{"compound": "Li3Au5", "space_group": "Cmmm", "method": "r²SCAN", "absorption of a small sphere in water (400 to 700 nm) [μm²/μm³]": 25, "absorption of a small sphere in water (700 to 1350 nm) [μm²/μm³]": 2.5}
{"compound": "zirconium rhodium silicide (ZrRhSi₃)", "space_group": "Cmmm, #65", "method": "r²SCAN", "absorption of a small sphere in water (400 to 700 nm) [μm²/μm³]": 13, "absorption of a small sphere in water (700 to 1350 nm) [μm²/μm³]": 5.5}
{"compound": "nickel platinum silicide (NiPtSi₂)", "space_group": "P4mm, #99", "method": "r²SCAN", "absorption of a small sphere in water (400 to 700 nm) [μm²/μm³]": 10, "absorption of a small sphere in water (700 to 1350 nm) [μm²/μm³]": 5.4}
{"compound": "Ca2LaCBi", "space_group": "P4/mmm", "method": "r²SCAN+rVV10", "absorption of a small sphere in water (400 to 700 nm) [μm²/μm³]": 9.1, "absorption of a small sphere in water (700 to 1350 nm) [μm²/μm³]": 5.2}
{"compound": "intermetallic Mg₄PdAg₂", "space_group": "R3̄m, #166", "method": "r²SCAN", "absorption of a small sphere in water (400 to 700 nm) [μm²/μm³]": 25, "absorption of a small sphere in water (700 to 1350 nm) [μm²/μm³]": 2.4}
{"compound": "intermetallic LaIrAl₂", "space_group": "R3̄m, #166", "method": "r²SCAN", "absorption of a small sphere in water (400 to 700 nm) [μm²/μm³]": 23, "absorption of a small sphere in water (700 to 1350 nm) [μm²/μm³]": 5.7}
{"compound": "intermetallic Mn₃Pt", "space_group": "P4̄m2, #115", "method": "r²SCAN", "absorption of a small sphere in water (400 to 700 nm) [μm²/μm³]": 12, "absorption of a small sphere in water (700 to 1350 nm) [μm²/μm³]": 4.8}
{"compound": "Gd₃N₂S", "space_group": "P3̄m1, #164", "method": "r²SCAN", "absorption of a small sphere in water (400 to 700 nm) [μm²/μm³]": 9.4, "absorption of a small sphere in water (700 to 1350 nm) [μm²/μm³]": 22}
{"compound": "intermetallic Nb₃In", "space_group": "P4/mmm, #123", "method": "r²SCAN", "absorption of a small sphere in water (400 to 700 nm) [μm²/μm³]": 12, "absorption of a small sphere in water (700 to 1350 nm) [μm²/μm³]": 3.6}
{"compound": "intermetallic Ba₂NiAu", "space_group": "Amm2, #38", "method": "r²SCAN", "absorption of a small sphere in water (400 to 700 nm) [μm²/μm³]": 25, "absorption of a small sphere in water (700 to 1350 nm) [μm²/μm³]": 6.9}
{"compound": "intermetallic Sc₄Rh₃", "space_group": "R3̄m, #166", "method": "r²SCAN", "absorption of a small sphere in water (400 to 700 nm) [μm²/μm³]": 20, "absorption of a small sphere in water (700 to 1350 nm) [μm²/μm³]": 5.1}
{"compound": "strontium palladium antimonide (Sr₃Pd₄Sb₄)", "space_group": "Immm, #71", "method": "r²SCAN+rVV10", "absorption of a small sphere in water (400 to 700 nm) [μm²/μm³]": 22, "absorption of a small sphere in water (700 to 1350 nm) [μm²/μm³]": 11}
{"compound": "intermetallic LaPtCuIn₂", "space_group": "P4/nmm, #129", "method": "r²SCAN", "absorption of a small sphere in water (400 to 700 nm) [μm²/μm³]": 25, "absorption of a small sphere in water (700 to 1350 nm) [μm²/μm³]": 5.9}
{"compound": "NiAs-type rhodium monotelluride", "method": "r²SCAN", "absorption of a small sphere in water (400 to 700 nm) [μm²/μm³]": 28, "absorption of a small sphere in water (700 to 1350 nm) [μm²/μm³]": 4.8}
{"compound": "barium indium bismuth antimonide (Ba₂In₂Bi₂Sb)", "space_group": "C2/m, #12", "method": "r²SCAN+rVV10", "absorption of a small sphere in water (400 to 700 nm) [μm²/μm³]": 20, "absorption of a small sphere in water (700 to 1350 nm) [μm²/μm³]": 5.9}
{"compound": "strontium gold arsenide (Sr₂AuAs)", "space_group": "Amm2, #38", "method": "r²SCAN+rVV10", "absorption of a small sphere in water (400 to 700 nm) [μm²/μm³]": 10, "absorption of a small sphere in water (700 to 1350 nm) [μm²/μm³]": 3.5}